Calculated properties

uncharged aqueous species [RuF2(OH)2(H2O)2], octahedrally coordinated, triplet spin state | ωB97M-V/SMD//B3LYP-D4 with no outer waters | net atomic charge of ruthenium from intrinsic atomic orbitals: 1.74 e | mean partial charge per fluorine ligand in the intrinsic atomic orbital basis: -0.61 e | average IAO charge per water ligand: 0.18 e | average intrinsic atomic orbital (IAO) charge per OH ligand: -0.44 e | intrinsic atomic orbital (IAO) charge of the most positive hydrogen: 0.445 e | atomic spin population of ruthenium: 1.61